Computed values

With HSE06, we obtain for Cd5Zn2Se3Te4 (R3m) (+3.38% shear strain between [1-100] and [11-20]) a calculated minimum direct band gap of 0.954 eV.

Calculations on CeCoSi (P4/nmm) (+0.75% uniaxial strain along [001]) with CHGNet 0.3.0 (machine-learned potential) yield a strain energy of 0.134 meV atom⁻¹ and a stress along the uniaxial loading direction (positive for tension) of 0.336 GPa.

With HSE06, we obtain for WAlO4 (C2/m) (+2.4% biaxial strain in the (001) plane, other dimensions held) a calculated bandgap energy of 2.25 eV.

Calculations on CdZr3S (Cmcm) with TM yield a calculated bandgap energy of 0.00 eV.

With PBEsol, we obtain for CsInZnSe2 (Cmme) (remark: without LO-TO splitting) a maximum zone-center phonon frequency (no LO-TO splitting) of 214 cm⁻¹.

Calculations on Ag2HgBr2I2 (P1) with r²SCAN+SOC yield an E_form of -0.53 eV per atom.

Calculations on HfPt2Se5Te (Cm) with BEEF-vdW (remark: doubtful: it includes the strain energy of another functional's geometry) yield an E_form of -0.56 eV per atom.

Calculations on CdPbP2 (P-4m2) with r2SCAN yield a calculated bandgap energy of 0.00 eV.

With SG4, we obtain for Y2SnGeO7 (Cm) an electron band mass of 0.45 m_e.

With PBEsol, we obtain for CoPt (P-3m1) (+0.5% biaxial strain in the (0001) plane) (remark: doubtful) a magneto-crystalline anisotropy energy per atom (positive values indicate an easy axis) of 0.023 meV atom⁻¹ and a magneto-crystalline anisotropy energy (MAE) per volume (positive values favour an easy axis) of 0.278 MJ/m³. Experimentally, unstrained CoPt (L1_0 (CuAu I type), ordered, P4/mmm) has a magnetic anisotropy constant of 5 MJ/m³.

Calculations on Co3Ge2S2 (R-3m) with LDA yield a magnetic moment per atom of 0.07 Bohr magnetons per atom.

Calculations on SiF4 (C2/c) (+2% biaxial strain in the (001) plane, other dimensions held) with HSE06+BSE yield an Eb (lowest direct exciton) of 3.389 eV, an energy of the first bright exciton of 7.967 eV and a RI at 589 nm (incl. excitons) of 1.347.

With r²SCAN+rVV10, we obtain for C10H3Br2Cl2IN2 (P1) (at 2 GPa) a directionally averaged hole effective mass (harmonic mean) of 4.171 m_e.

Calculations on Si3C4 (C2/m) with r2SCAN yield an E_form of 0.11 eV per atom.

With r2SCAN, we obtain for LaCu3As2 (P-3m1) a mean atomic volume of 17.4 A^3/atom.

Calculations on ReMo3S8 (Imm2) with r²SCAN+D3(BJ) yield a density of states N(E) averaged over approximately EF ± 0.4 eV of 0.254 states/eV per atom.